{"formula": "trigonal CdAl2CGe", "sg": "P3m1, No. 156", "case": "at the lattice parameters of MgAl2CGe", "xc": "DFT-PBE", "electronic DOS in a window of about ±0.2 eV centered on the Fermi energy [states/eV per atom]": 0.218}